## LaIrGe2Si (I4mm), neutral Ir-on-La antisite, 25-atom cell
r²SCAN results
density of states within about 0.4 eV of the Fermi level: 0.310 states/eV per atom

## ZrCuAl2 (C2/m), Ta substituting for Zr (16-fold site), 1 in 9
r²SCAN results
density of states within about 0.4 eV of the Fermi level: 0.275 states/eV per atom

## monoclinic Ti5O (No. 15), neutral vacancy on the oxygen sublattice, 36-atom cell
GGA-PBEsol results
density of states within about 0.4 eV of the Fermi level: 0.936 states/eV per atom

## cubic TiAuZn2 (No. 225)
BLYP results
density of states within about 0.4 eV of the Fermi level: 0.805 states/eV per atom

## Fe5BrO8 (Pmm2), far pair
r²SCAN results
remark: doubtful: the run may have ended in a false, metastable or unconverged electronic or spin state
density of states within about 0.4 eV of the Fermi level: 0.409 states/eV per atom
spin polarisation near the Fermi level: -81.01 %
net spin moment of the cell: 33.95 μB

## tetragonal Ca2Ni3ZnSi4 (No. 115), neutral vacancy on the silicon sublattice (site 2 of 3), 30-atom cell
GGA-PBEsol results
density of states within about 0.4 eV of the Fermi level: 0.495 states/eV per atom

## tetragonal YFeC (No. 131), substitutional strontium impurity at the yttrium site, 1 in 8
HSE results
density of states within about 0.4 eV of the Fermi level: 0.278 states/eV per atom
spin polarisation near the Fermi level: 11.97 %
largest spin moment on one atom: 2.651 μB

## Ti3NiS6 (R-3), Pt substituting for Ti (site 2 of 2), 16.7% Pt
vdW-DF-cx results
density of states within about 0.4 eV of the Fermi level: 0.537 states/eV per atom

## orthorhombic La2Zn4GaAl3 (No. 21)
r2SCAN+SOC results
density of states within about 0.4 eV of the Fermi level: 0.285 states/eV per atom

## tetragonal Ta5VSn2 (No. 115), substitutional indium impurity at the tin site, 1 in 8
r2SCAN+SOC results
density of states within about 0.4 eV of the Fermi level: 1.047 states/eV per atom

## trigonal Co2Ga2Sn (No. 164)
WC results
density of states within about 0.4 eV of the Fermi level: 0.742 states/eV per atom

## rhombohedral W3Mo3RuIr (No. 146), neutral ruthenium antisite on the iridium site, 32-atom cell
HSE results
density of states within about 0.4 eV of the Fermi level: 0.777 states/eV per atom

## orthorhombic Ag2CuAl2 (No. 44)
LDA results
density of states within about 0.4 eV of the Fermi level: 0.304 states/eV per atom

## monoclinic Ca3Cu2Al7 (No. 12)
r²SCAN results
density of states within about 0.4 eV of the Fermi level: 0.352 states/eV per atom

## tetragonal Mg4Rh5Zn (No. 123)
rMS-RPBEl results
density of states within about 0.4 eV of the Fermi level: 0.685 states/eV per atom

## cubic Nb2F5 (No. 229), neutral niobium interstitial, 42-atom cell
AM05 results
remark: doubtful: the average over energy may be far from the value at the Fermi level itself, and can even change the other way
density of states within about 0.4 eV of the Fermi level: 0.140 states/eV per atom

## orthorhombic Ni5Au (No. 65)
GGA-PBEsol results
density of states within about 0.4 eV of the Fermi level: 1.510 states/eV per atom
spin polarisation near the Fermi level: -61.76 %
shear modulus (Hill average): 85.01 GPa
Young's modulus (Hill average): 225.5 GPa
largest spin moment on one atom: 0.604 μB
Poisson's ratio (Hill average): 0.326

## LaScPd10Ge4 (C2/m)
r²SCAN results
density of states within about 0.4 eV of the Fermi level: 0.444 states/eV per atom
energy of mixing from ScPd5Ge2 and LaPd5Ge2 in the Immm structure: 3.102 meV/atom

## Hf3RhCo2Al3 (P31m), neutral Al vacancy, 27-atom cell
HSE results
density of states within about 0.4 eV of the Fermi level: 0.429 states/eV per atom

## hexagonal ZrCu2Sn (No. 194), neutral copper antisite on the tin site, 32-atom cell
r2SCAN+SOC results
density of states within about 0.4 eV of the Fermi level: 0.214 states/eV per atom

## monoclinic Au2Zn2Al (No. 13), neutral aluminum antisite on the zinc site (12-fold site), 30-atom cell
PBEsol+D3(BJ) results
density of states within about 0.4 eV of the Fermi level: 0.276 states/eV per atom

## Li2SrAg2P2 (R-3m), Sn substituting for P, 1 in 8
r²SCAN results
density of states within about 0.4 eV of the Fermi level: 0.123 states/eV per atom

## tetragonal BaGa3Si (No. 107), neutral vacancy on the silicon sublattice, 45-atom cell
SOGGA results
density of states within about 0.4 eV of the Fermi level: 0.314 states/eV per atom

## monoclinic Sr2Ca2Si3GeN4 (No. 6)
N12 results
density of states within about 0.4 eV of the Fermi level: 0.196 states/eV per atom

## La3Pt2Si4 (C2/m), neutral Si interstitial, 27-atom cell
GGA-PBEsol results
density of states within about 0.4 eV of the Fermi level: 0.548 states/eV per atom

## tetragonal W4MoO12 (No. 139)
LDA results
density of states within about 0.4 eV of the Fermi level: 0.379 states/eV per atom
spin polarisation near the Fermi level: -13.76 %
largest spin moment on one atom: 0.798 μB

## rhombohedral Zr4RhCu3 (No. 166), neutral vacancy on the zirconium sublattice (14-fold site), 32-atom cell
r²SCAN results
density of states within about 0.4 eV of the Fermi level: 0.797 states/eV per atom

## tetragonal Sc2Ti2Ni7Pd5 (No. 121)
vdW-DF3-opt1 results
density of states within about 0.4 eV of the Fermi level: 0.764 states/eV per atom

## monoclinic Ni6AlTe2 (No. 8), neutral vacancy on the aluminum sublattice, 36-atom cell
LDA results
density of states within about 0.4 eV of the Fermi level: 0.990 states/eV per atom

## monoclinic BaPt4Pd8 (No. 12), neutral vacancy on the palladium sublattice (10-fold site), 26-atom cell
HSE results
density of states within about 0.4 eV of the Fermi level: 0.782 states/eV per atom

## rhombohedral Cu4Al3 (No. 148), substitutional zinc impurity at the copper site (next to 7 Al and 7 Cu), 12.5% Zn
LDA results
density of states within about 0.4 eV of the Fermi level: 0.279 states/eV per atom

## tetragonal La4Ag2O (No. 139), neutral hydrogen in an interstitial position, 35-atom cell
r2SCAN+rVV10+SOC results
density of states within about 0.4 eV of the Fermi level: 0.791 states/eV per atom